PBEsol run on orthorhombic TiPdGe2 (Pmn21), +3.38% [001]/[100] shear strain finished: electronic DOS in a window of about ±0.2 eV centered on the Fermi energy = 0.353 states/eV per atom, total energy per atom referenced to zero strain = 1.068 meV per atom, shear stress τ = 0.632 GPa
r2SCAN run on hexagonal Au2AgGa (P-6m2) finished: electronic DOS in a window of about ±0.2 eV centered on the Fermi energy = 0.208 states/eV per atom, mean Fermi velocity ⟨v_F⟩ = 11.52 10⁵ m/s
LDA run on TiBiAl2O6 (P4/mmm) finished: electronic DOS in a window of about ±0.2 eV centered on the Fermi energy = 0.352 states/eV per atom, spin polarization ratio near the Fermi energy = 96.04 %, largest on-site spin moment = 0.936 μB
PBEsol run on orthorhombic RuPtPdNi (Pmmm) finished: electronic DOS in a window of about ±0.2 eV centered on the Fermi energy = 1.493 states/eV per atom, mean Fermi velocity ⟨v_F⟩ = 3.028 10⁵ m/s
WC run on HfRu2NiSi4 (Pm) finished: electronic DOS in a window of about ±0.2 eV centered on the Fermi energy = 0.328 states/eV per atom
PBE run on orthorhombic Ca2AgSn (Amm2), -2.4% [001] uniaxial strain finished: electronic DOS in a window of about ±0.2 eV centered on the Fermi energy = 0.570 states/eV per atom
PBEsol run on rhombohedral RuCoSi4 (R-3m) finished: electronic DOS in a window of about ±0.2 eV centered on the Fermi energy = 0.331 states/eV per atom
revPBE+D3(BJ) run on Sn3Ge5C2 (Imm2), +3% biaxial strain in the (001) plane, other dimensions held (remark: doubtful: the k-mesh, or the interpolation on it, may be too coarse) finished: electronic DOS in a window of about ±0.2 eV centered on the Fermi energy = 0.186 states/eV per atom
PBE run on rock-salt LaSe (Fm-3m) finished: electronic DOS in a window of about ±0.2 eV centered on the Fermi energy = 0.643 states/eV per atom, mean Fermi velocity ⟨v_F⟩ = 6.410 10⁵ m/s, arithmetic mean of the Voigt and Reuss shear moduli = 32.16 GPa, E_VRH = 83.58 GPa, C11 = 169.9 GPa, C12 = 19.14 GPa
GFN1-xTB (tight binding) run on monoclinic ZrMoS4 (P2/m), external pressure of 4 GPa (remark: doubtful: it relaxed to a cell whose proportions differ from the given one's by over 8%) finished: electronic DOS in a window of about ±0.2 eV centered on the Fermi energy = 1.007 states/eV per atom
PBEsol run on rhombohedral MgRuP2 (R3m), external pressure of 3 GPa finished: electronic DOS in a window of about ±0.2 eV centered on the Fermi energy = 0.830 states/eV per atom, mean Fermi velocity ⟨v_F⟩ = 3.542 10⁵ m/s
revPBE run on tetragonal Ba2TiTaO6 (P4/mmm) finished: electronic DOS in a window of about ±0.2 eV centered on the Fermi energy = 0.237 states/eV per atom
PBE+D3(BJ) run on monoclinic ZrTiSe2Te2 (P2/m), (001) in-plane biaxial strain of -2.4%, no out-of-plane cell relaxation finished: electronic DOS in a window of about ±0.2 eV centered on the Fermi energy = 0.309 states/eV per atom, total energy per atom referenced to zero strain = 10.42 meV per atom, half-trace of the in-plane stress tensor (compression negative) = -2.653 GPa
PBEsol run on monoclinic IrPt2NiSi4 (Pm) finished: electronic DOS in a window of about ±0.2 eV centered on the Fermi energy = 0.249 states/eV per atom
PBEsol run on monoclinic CoPt2NiGe4 (Pm), -1.6% [100] uniaxial strain finished: electronic DOS in a window of about ±0.2 eV centered on the Fermi energy = 0.378 states/eV per atom, total energy per atom referenced to zero strain = 1.826 meV per atom, uniaxial stress (tension positive) = -2.379 GPa
rSCAN run on ZrZn2Ga (P4/mmm) finished: electronic DOS in a window of about ±0.2 eV centered on the Fermi energy = 0.289 states/eV per atom, mean Fermi velocity ⟨v_F⟩ = 6.770 10⁵ m/s
SCAN run on B2 FeCo (Pm-3m) finished: electronic DOS in a window of about ±0.2 eV centered on the Fermi energy = 0.371 states/eV per atom, mean Fermi velocity ⟨v_F⟩ = 6.313 10⁵ m/s, spin polarization ratio near the Fermi energy = -30.45 %, largest on-site spin moment = 3.010 μB [observed: ordered moment = 2.9 μB (for Fe)]
r2SCAN+D3(BJ) run on AuSbPI (Pmc21), at 4 GPa finished: electronic DOS in a window of about ±0.2 eV centered on the Fermi energy = 0.409 states/eV per atom
PBE run on rhombohedral Hf2Zr2C3N (R-3m), +0.8% (10-10) biaxial strain finished: electronic DOS in a window of about ±0.2 eV centered on the Fermi energy = 0.173 states/eV per atom, total energy per atom referenced to zero strain = 2.584 meV per atom, half-trace of the in-plane stress tensor (compression negative) = 4.128 GPa
r2SCAN run on tetragonal VWO5 (I4mm), fixed SnWO5 cell finished: electronic DOS in a window of about ±0.2 eV centered on the Fermi energy = 0.323 states/eV per atom, spin polarization ratio near the Fermi energy = 99.93 %, largest on-site spin moment = 1.035 μB
r2SCAN run on orthorhombic Pt3Zn3Sn2 (Pmm2), -2% [100] uniaxial strain finished: electronic DOS in a window of about ±0.2 eV centered on the Fermi energy = 0.317 states/eV per atom, total energy per atom referenced to zero strain = 0.759 meV per atom, uniaxial stress (tension positive) = -0.783 GPa
LDA run on alpha-NiS (P63/mmc), +2% uniaxial strain along [1-100] finished: electronic DOS in a window of about ±0.2 eV centered on the Fermi energy = 0.601 states/eV per atom, total energy per atom referenced to zero strain = 1.456 meV per atom, uniaxial stress (tension positive) = 1.897 GPa
WC run on monoclinic Bi4N3F3 (C2/m) (remark: doubtful) finished: electronic DOS in a window of about ±0.2 eV centered on the Fermi energy = 0.025 states/eV per atom
PBE run on hcp Sr (P63/mmc) finished: electronic DOS in a window of about ±0.2 eV centered on the Fermi energy = 1.384 states/eV per atom, mean Fermi velocity ⟨v_F⟩ = 2.653 10⁵ m/s, Drude ħω_p (rms average over x, y and z) = 2.479 eV, ħω_p,ab = 2.234 eV, ω_p ∥ c = 2.909 eV, mean ρ_0 × λ over crystal directions = 29.00 10⁻¹⁶ Ω m²
r2SCAN+rVV10 run on Bi2InSbTe6 (R3m) (remark: doubtful) finished: electronic DOS in a window of about ±0.2 eV centered on the Fermi energy = 0.037 states/eV per atom
PBEsol run on SrHfZn2 (P4/mmm), -2% uniaxial strain along [001] finished: electronic DOS in a window of about ±0.2 eV centered on the Fermi energy = 0.631 states/eV per atom, total energy per atom referenced to zero strain = 2.196 meV per atom, uniaxial stress (tension positive) = -1.454 GPa
rSCAN run on osbornite (TiN) finished: electronic DOS in a window of about ±0.2 eV centered on the Fermi energy = 0.406 states/eV per atom, mean Fermi velocity ⟨v_F⟩ = 7.343 10⁵ m/s
LAK run on orthorhombic MgSc2V2Cd (Cmmm), +0.8% (001) biaxial strain finished: electronic DOS in a window of about ±0.2 eV centered on the Fermi energy = 0.492 states/eV per atom
rev-vdW-DF2 run on cubic Li3Ga (Fm-3m), -1% [111] uniaxial strain finished: electronic DOS in a window of about ±0.2 eV centered on the Fermi energy = 0.399 states/eV per atom, mean Fermi velocity ⟨v_F⟩ = 8.067 10⁵ m/s
r2SCAN run on orthorhombic TaW (Cmmm), -1.2% (100) biaxial strain finished: electronic DOS in a window of about ±0.2 eV centered on the Fermi energy = 0.672 states/eV per atom, mean Fermi velocity ⟨v_F⟩ = 6.852 10⁵ m/s
PBEsol run on orthorhombic Hf4Zr3Sn (Pmm2), -1.5% [010] uniaxial strain finished: electronic DOS in a window of about ±0.2 eV centered on the Fermi energy = 0.879 states/eV per atom, total energy per atom referenced to zero strain = 2.045 meV per atom, uniaxial stress (tension positive) = -2.292 GPa
r2SCAN run on rhombohedral Zr3N2 (R-3c), -1.5% (10-10) biaxial strain finished: electronic DOS in a window of about ±0.2 eV centered on the Fermi energy = 0.384 states/eV per atom